Formula  Case  Functional  Guest-induced pore widening (mean lateral shift of the nearest atoms away from the guest) [Å]  Maximum atomic displacement in the sheet [Å]  Energy penalty for distortion of the host sheet [eV]  net spin moment [Bohr magnetons]
one HF molecule on suspended single-layer hexagonal BN containing a triangular four-atom vacancy, one N and its three neighbours removed, with 6 edge atoms each passivated by a single H  permeation TS  r²SCAN+rVV10  0.02  0.93  0.55  0.00